Computed values

Formula, System, Functional, Remark, Elastic constant C44 [GPa], Elastic constant C55 [GPa], Elastic constant C66 [GPa]
Hf0.5Zr0.5O2 (Pca2₁) doped with Ce at 12.5% of the cation sublattice, "stress-free, one quasi-random Hf14Zr14Ce4O64 cell, single domain, axis 1 the long one and 3 along the polarization as counted from fluorite", r2SCAN+rVV10, not checked against measurements, 86, 83, 117